With RPBE//rev-vdW-DF2, we obtain for adsorbed layer of C atoms on Si-terminated C54-TiSi2(111) (1.36 nm² cell) (remark: not checked against measurements) an E_f per adsorbate at 0.7 nm⁻² (average, referenced to CH4(g) and H2(g)) of 2.05 eV and an E_f per adsorbate at 4.4 nm⁻² (average, referenced to CH4(g) and H2(g)) of 1.94 eV.

Calculations on layer of H adatoms on the Si-terminated (110) surface of Mo3Si (1.35 nm² cell) with optB88-vdW//rev-vdW-DF2 (remark: not checked against measurements) yield a mean energy of formation per adsorbate from H2(g) at 0.7 per nm² of -0.10 eV, a mean energy of formation per adsorbate from H2(g) at 14.8 per nm² of -0.11 eV and a mean energy of formation per adsorbate from H2(g) at 17.7 per nm² of -0.12 eV.

Calculations on an adlayer of acac on Al-terminated RuAl(100) (1.61 nm² cell, acac: acetylacetonate) with rev-vdW-DF2 (remark: not checked against measurements) yield a ΔEf per adsorbate at θ = 0.6 nm⁻² (ref. CH4(g), H2O(g), H2(g)) of 2.82 eV, a ΔEf per adsorbate at θ = 2.5 nm⁻² (ref. CH4(g), H2O(g), H2(g)) of 2.73 eV, a ΔEf per adsorbate at θ = 3.1 nm⁻² (ref. CH4(g), H2O(g), H2(g)) of 2.83 eV, a ΔEf per adsorbate at θ = 3.7 nm⁻² (ref. CH4(g), H2O(g), H2(g)) of 3.16 eV and a ΔEf per adsorbate at θ = 5.0 nm⁻² (ref. CH4(g), H2O(g), H2(g)) of 3.86 eV.

Calculations on CH3C on Mo(111) (1.2 nm² cell) with r²SCAN+rVV10//rev-vdW-DF2 (remark: a forced packing, past saturation) yield an E_f per adsorbate at 11.6 nm⁻² (average, referenced to CH4(g) and H2(g)) of 2.21 eV.

Calculations on an adlayer of iPr-amd on Ni/Si-terminated NiSi(010) (axes b < a < c) (1.73 nm² cell, iPr-amd: N,N'-diisopropylacetamidinate) with optB88-vdW//rev-vdW-DF2 (remark: not checked against measurements) yield a ΔEf per adsorbate at θ = 0.6 nm⁻² (ref. CH4(g), NH3(g), H2(g)) of 4.27 eV, a ΔEf per adsorbate at θ = 1.2 nm⁻² (ref. CH4(g), NH3(g), H2(g)) of 4.36 eV and a ΔEf per adsorbate at θ = 1.7 nm⁻² (ref. CH4(g), NH3(g), H2(g)) of 4.65 eV.

With RPBE//rev-vdW-DF2, we obtain for layer of N adatoms on the Al-terminated (110) surface of Al3Ti (1.4 nm² cell) (remark: not checked against measurements; the surface itself rearranges; lies above a mixture of thinner and denser layers in rev-vdW-DF2; may be far too high, as forms that rebuild the surface were set aside) a mean energy of formation per adsorbate from N2(g) at 10.7 per nm² of -0.95 eV and a mean energy of formation per adsorbate from N2(g) at 13.6 per nm² of -0.94 eV.

With rev-vdW-DF2, we obtain for NH2 on Ru(10-11) (0.93 nm² cell) an E_f per adsorbate at 1.1 nm⁻² (average, referenced to NH3(g) and H2(g)) of -1.01 eV, an E_f per adsorbate at 4.3 nm⁻² (average, referenced to NH3(g) and H2(g)) of -0.98 eV, an E_f per adsorbate at 7.6 nm⁻² (average, referenced to NH3(g) and H2(g)) of -0.82 eV, an E_f per adsorbate at 9.7 nm⁻² (average, referenced to NH3(g) and H2(g)) of -0.75 eV, an E_f per adsorbate at 10.8 nm⁻² (average, referenced to NH3(g) and H2(g)) of -0.62 eV and an E_f per adsorbate at 11.9 nm⁻² (average, referenced to NH3(g) and H2(g)) of -0.45 eV.

Calculations on a layer of adsorbed SiF on Si-terminated TiSi(210) (lattice parameters b < c < a) (0.97 nm² cell) with RPBE//rev-vdW-DF2 (remark: not checked against measurements; lies above a mixture of thinner and denser layers in rev-vdW-DF2) yield a ΔEf per adsorbate at θ = 4.1 nm⁻² (ref. HF(g), SiH4(g), H2(g)) of -1.01 eV.

Calculations on a layer of N adatoms on Si-terminated IrSi (011) (axes b < a < c) (1.57 nm² cell) with r²SCAN+rVV10//rev-vdW-DF2 (remark: not checked against measurements; the surface itself rearranges; the thin slab's top layer has slid) yield a mean energy of formation per adsorbate from N2(g) at 10.8 per nm² of 0.57 eV.

With rev-vdW-DF2, we obtain for an adlayer of SiF on Pt(111) (1.29 nm² cell) a ΔEf per adsorbate at θ = 0.8 nm⁻² (ref. HF(g), SiH4(g), H2(g)) of -3.53 eV, a ΔEf per adsorbate at θ = 2.3 nm⁻² (ref. HF(g), SiH4(g), H2(g)) of -3.46 eV and a ΔEf per adsorbate at θ = 4.7 nm⁻² (ref. HF(g), SiH4(g), H2(g)) of -3.35 eV.

With RPBE//rev-vdW-DF2, we obtain for a layer of I adatoms on Si-terminated PtSi (011) (axes b < a < c) (1.58 nm² cell) (remark: not checked against measurements) a mean energy of formation per adsorbate from I2(g) at 7.6 per nm² of -0.64 eV and a mean energy of formation per adsorbate from I2(g) at 10.1 per nm² of -0.11 eV.

Calculations on CH3C adlayer on Si-terminated NiSi2(111) (1.15 nm² cell) with rev-vdW-DF2 (remark: not checked against measurements; the surface itself rearranges; lies above a mixture of thinner and denser layers in rev-vdW-DF2) yield an E_f per adsorbate at 3.5 nm⁻² (average, referenced to CH4(g) and H2(g)) of 2.39 eV.

With r²SCAN+rVV10//rev-vdW-DF2, we obtain for an adlayer of (CH3)3CN on Si-terminated TaSi2(10-12) (2.04 nm² cell) (remark: not checked against measurements; lies above a mixture of thinner and denser layers in rev-vdW-DF2) a ΔEf per adsorbate at θ = 3.4 nm⁻² (ref. CH4(g), NH3(g), H2(g)) of 2.35 eV.

With optB88-vdW//rev-vdW-DF2, we obtain for the SiH adlayer on the Si-terminated ZrSi2(021) surface (c < a < b) (0.92 nm² cell) (remark: not checked against measurements; lies above a mixture of thinner and denser layers in rev-vdW-DF2) an E_f per adsorbate at 4.4 nm⁻² (average, referenced to SiH4(g) and H2(g)) of -0.42 eV.

Calculations on an adlayer of atomic O on Si-terminated Mo5Si3(110) (1.01 nm² cell) with RPBE//rev-vdW-DF2 (remark: not checked against measurements; the surface itself rearranges; lies above a mixture of thinner and denser layers in rev-vdW-DF2) yield a mean energy of formation per adsorbate from O2(g) at 13.9 per nm² of -2.82 eV and a mean energy of formation per adsorbate from O2(g) at 15.9 per nm² of -2.84 eV.

With RPBE//rev-vdW-DF2, we obtain for an adlayer of atomic Cl on Mo/N-terminated β-Mo2N(001) (1.08 nm² cell) (remark: not checked against measurements; a forced packing, past saturation) a mean energy of formation per adsorbate from Cl2(g) at 12.0 per nm² of -1.20 eV.